First-principles data

At the DD-RSH-CAM level, Br on the O site in rutile GeO₂ (P4₂/mnm) shows a nearest-neighbor Br-Ge distance (charge state +1) of 2.23 Å and an off-center displacement of Br (charge state +1) of 0.25 Å.
According to HSE06 hybrid DFT, Br on Ge's site in diamond-cubic Ge (Fd-3m) has a nearest-neighbor Br-Ge distance (charge state +2) of 2.66 Å, an off-center displacement of Br (charge state +2) of 0.16 Å, a nearest-neighbor Br-Ge distance (charge state 0) of 2.61 Å, an off-center displacement of Br (charge state 0) of 0.94 Å, a nearest-neighbor Br-Ge distance (charge state -1) of 2.48 Å and an off-center displacement of Br (charge state -1) of 1.42 Å.